Simulation summary

Sn at the Σ7 (321)[-111] symmetric tilt grain boundary in fcc Au, substituting for Au 1.4 Å from the boundary plane, one solute atom per 0.95 nm² | DFT-r2SCAN (remark: this method missed its lab check) | E_seg vs. substitutional solute in bulk Au (E_seg < 0: segregation favored): -0.40 eV